AlLiO$_{2}$ (I-42d)
functional: the relaxation of a second structure type (r²SCAN+rVV10)
DFT-calculated bandgap of the α-NaFeO$_{2}$-type phase: 7.49 eV